Calculated properties

According to a mean-field microkinetic model on RPBE//rev-vdW-DF2 (worse than guessing on published processes), thermal ALD of Co on Co(0001) from Co(CO)3(NO), then O2 (doses: 10 Pa for 2 s then 100 Pa for 10 s, with 5 s purges) (remark: this model missed its lab check; the growth of metal is probably false, as such processes give oxides; the model has no sink for the precursor's carbon, so any that stays limits growth) has a lowest temperature of the ALD window (scanned from 50 to 400 °C) of 225 °C.
At the level of a mean-field microkinetic model on r2SCAN+rVV10//rev-vdW-DF2 (worse than guessing on published processes), thermal ALD of Ni on Ni(111) with an Ni(iPr-dad)2 pulse, a HI pulse and a final H$_2$ pulse per cycle (doses: 10 Pa for 2 s then 100 Pa for 10 s then 100 Pa for 10 s, with 5 s purges, iPr-dad: 1,4-diisopropyl-1,4-diazabutadiene) (remark: this model missed its lab check; the model has no sink for the precursor's carbon, so any that stays limits growth) shows a lowest temperature of the ALD window (scanned from 50 to 400 °C) of 275 °C.